DFT results

Heusler Ni2TaAl
functional: r²SCAN
ρ_calc: 10.34 g/cm³
energy relative to competing phases: 13 meV atom⁻¹
cohesive energy per atom: 5.69 eV atom⁻¹
N(EF): 0.51 per eV per atom

(0 1 0)-oriented Mn14FeGa surface (Cmmm)
functional: r²SCAN
surface energy σ: 1.53 J/m²

CuGaSnSe4 (I-4)
functional: r2SCAN+rVV10
magnetic moment: 0.00 μB/atom

La2NiOsO6 (R-3)
functional: r²SCAN
bulk elastic modulus: 182 GPa

Zr2CoP (P21/m)
functional: GGA-PBEsol
modulus of elasticity in shear: 84 GPa
Young's modulus E: 215 GPa

In3GaSb4 (P-43m), interstitial Cl
functional: the study of a defect (r2SCAN+rVV10, against HSE06's band edges)
ΔEf of the defect at midgap under optimal growth conditions for its formation: 1.87 eV
interstitial formation energy at mid-gap (elemental reference): 0.06 eV

CsAg2InS3 (P21/c)
functional: G0W0 with spin-orbit coupling
calculated bandgap: 2.18 eV

Ho4Zr3O12 (P-1)
functional: HSE
remark: 4f levels left out
calculated min. direct gap: 5.99 eV
calculated band-gap energy (incl. SOC): 5.84 eV

PbCuF6 (P-1)
functional: r2SCAN+U+rVV10
maximum on-site magnetic moment: 0.82 μB
μ0M: 0.00 T
energetic preference for ferromagnetism over the lowest-lying alternative ordering: -1 meV per magnetic atom

Hg15Cd16OsO16Se16 (P1)
functional: r²SCAN
E_f: -0.60 eV atom⁻¹

Zn5TeS4 (I-4m2)
functional: r2SCAN+rVV10
average volume per atom: 20.9 A^3/atom

Cu2HgSiTe2S2 (C2)
functional: the study of doping limits (r2SCAN, against HSE06's band edges)
n-type dopability limit below the conduction-band minimum (CBM): 0.652 eV
p-type Fermi-level pinning energy above the valence-band maximum: -0.27 eV

ordered Mg0.25Hg0.25Zn0.5Se (I-42m)
functional: r2SCANh
calculated bandgap: 2.01 eV

HfAl2Ge (I-4m2)
functional: r2SCAN+rVV10
E_f: -0.36 eV atom⁻¹

B20 RuGe (P213)
functional: r2SCAN for the defects, against the other code's G0W0 band edges
p-type limit of EF − EV(G0W0): -1.27 eV
n-type Fermi-level limit below the G₀W₀ conduction band edge: -0.29 eV

PtGeSe (Pca21)
functional: HSE06+D3
calculated bandgap: 1.09 eV